First-principles data

Formula; Symmetry; System; Functional; Remark; Result
low-density amorphous structure of InGaZnO4 at 4.75 grams per cubic centimetre; -; "Ga atom (bonded to 4 O; 3.44 Å from the defect) at interstitial H (charge +1; as a hydroxyl; nearest metals Zn at 2.5 Å, In at 2.6 Å, Ga at 2.6 Å, Zn at 2.6 Å and Zn at 2.8 Å)"; r²SCAN; "not checked against measurements; a learned potential made the glass; includes a lasting rearrangement of the glass; without the cell's charged background, about 0.2 eV higher per unit of positive charge; with the core hole its sign may differ"; "Ga 1s XPS binding energy shift (initial-state approximation) referenced to the mean of all Ga sites in the defect-free film 0.26 eV; defect-induced initial-state shift in the Ga 1s binding energy of the same atom -0.20 eV"
beta-Si3N4; -; N-site vacancy (VN), charge -1, on the N site with 3 Si at 1.73 to 1.74 Å, atom: N with 3 Si at 1.68 to 1.73 Å, 3.1 Å from the defect; r²SCAN; the vacancy's electrons may be shared out unevenly; "QTAIM atomic charge of N in the ground state -2.34 e; shift in the QTAIM atomic charge of N from its value in the defect-free crystal -0.03 e"
wurtzite AlN; P63mc; P on Al's site, charge +1, spin 1/2, about Cs symmetry, nucleus: P with 4 N at 1.75 to 1.84 Å, part of the defect and with the most spin; PBEsol on HSE06 geometries; "this charge is never the stable one; the isotropic part lacks core polarization; in a test radical the isotropic part was over 25% off the all-electron value"; "A_iso(³¹P) 1034 MHz; ³¹P anisotropic hyperfine coupling constant b (A∥ = a + 2b) 94.3 MHz"
Si(111) with one H bonded to every outermost Si atom; -; etch step (*Si)SiF3 + HF(g) → *SiH + SiF4(g) (HF breaking the last Si-Si back bond), 1.15 nm² cell; rev-vdW-DF2//r2SCAN+rVV10; not checked against measurements; "initial-state adsorption energy E_ads (negative values indicate binding) -0.20 eV; overall reaction energy, separated reactants to separated products -1.09 eV; energy change from the separated reactants to the products as adsorbed, desorption not included -1.19 eV; reaction energy of the product desorption step 0.10 eV"
gas-phase reaction AsMe2(nPr) → AsMe2 + nPr; -; -; a collision-limit estimate on ωB97M-V//PBE0-D3(BJ); not checked against measurements; "log10 of an upper bound on the high-pressure rate constant in s⁻¹ at 200 °C -8.9; log10 of an upper bound on the high-pressure rate constant in s⁻¹ at 300 °C -3.9; log10 of an upper bound on the high-pressure rate constant in s⁻¹ at 400 °C -0.4"
amorphous indium-gallium oxide (1:1 In:Ga); -; "O atom (neighbours Ga at 1.90 Å (which has 4 O), Ga at 1.96 Å (4 O), In at 2.27 Å (5 O), In at 2.32 Å (5 O); 2.5 Å from the defect) at an O vacancy (charge +2; the missing O was bonded to 1 In and 2 Ga; nearest metals In at 2.1 Å, Ga at 2.2 Å, Ga at 2.3 Å, Ga at 2.7 Å and Ga at 3.2 Å), 1 eV broadening, energy scale calibrated to ZnO's measured peak"; LAK with a full core hole on r2SCAN geometries; "such values missed their lab check; a learned potential made the glass; includes a lasting rearrangement of the glass"; "oxygen K-edge photoabsorption onset (defined by σ reaching 0.25 Mb) 532.45 eV; O K-edge absorption centroid position in the 528–548 eV window 538.44 eV; O K-edge XAS peak position (1st of 2 peaks) 534.7 eV; position of the 2nd of 2 oxygen K-edge absorption peaks 538.8 eV"
an isolated pair of neutral Si and Ru atoms; -; lowest electronic state found, relative to the separate atoms; scalar-relativistic LDA; not checked against measurements; "V(r = 1.1 Å) 55.75 eV; V(r = 1.2 Å) 32.36 eV; V(r = 1.3 Å) 18.00 eV; V(r = 1.4 Å) 9.023 eV; V(r = 1.5 Å) 3.271 eV; V(r = 1.6 Å) -0.554 eV"
monoclinic (P21/c) HfO2 with Mg on 3.12% of the cation sites and compensating vacancies on 1.56% of the O sites; -; clamped to the polar phase's (001) plane at +3% biaxial strain, in its own lowest orientation, one quasi-random Hf31MgO63 cell; HSE06 on r2SCAN+rVV10 geometries; not checked against measurements; "energy of the highest filled state with respect to the polar Pca2_1 film's, with the anions as the alignment reference 0.06 eV; conduction-band offset relative to the polar Pca21 film (anion-aligned) 0.33 eV"
wurtzite GaN; -; interstitial Ni (Ni_i), charge +2, 2 unpaired electrons, no free-carrier scattering, 1e20 defects/cm³, averaged over directions; r2SCAN + T-matrix and Boltzmann transport; "this method missed its lab check on dopants that give free carriers; the defect's scattering is probably a little low; leaves out scattering by the defect's spin or reorientation"; lattice thermal conductivity at 300 K with defect scattering from force-constant changes only (defect mass neglected) 127 W m⁻¹ K⁻¹
beta-Ga2O3; C2/m; P on Ga's site, on the 4i site with 4 O neighbours at a mean 1.85 Å; r2SCAN with HSE06 band edges + a hydrogenic model with r2SCAN's band mass; the host's gap may be too narrow; "(1+/2+) thermodynamic transition level above the valence band edge 4.08 eV; (1+/2+) thermodynamic transition level below the conduction band edge 0.12 eV; (0/1+) thermodynamic transition level above the valence band edge 4.17 eV; (0/1+) thermodynamic transition level below the conduction band edge 0.03 eV"
the reaction CH3CCHC(CH)O* + O* → CH3CCHC(C)O* + OH* on Mo(321); -; -; RPBE//rev-vdW-DF2; not checked against measurements; energy change of the surface reaction, each species adsorbed on its own -0.15 eV
threefold-coordinated Si atom with one dangling bond and three Si neighbours, near the interface between HfSiO4 and Si(001); -; 0.6 Å into the Si from interface 1, the upper (001) face of Si against HfSiO4, total charge 0, reaction: Si• + H2O → Si-OH + H; LC-ωPBE + transition-state theory with a kT/h prefactor; "one path at one site in one model; the released atom ends up bonded, not free; an end point may not be fully relaxed; more than one step, with one saddle converged; the path dips below its end; the products have a lower arrangement; not checked against measurements"; "log10(k_reverse [s⁻¹]) at 125 °C, incl. ZPE 3.8; log10(k_reverse [s⁻¹]) at 400 °C, incl. ZPE 7.8"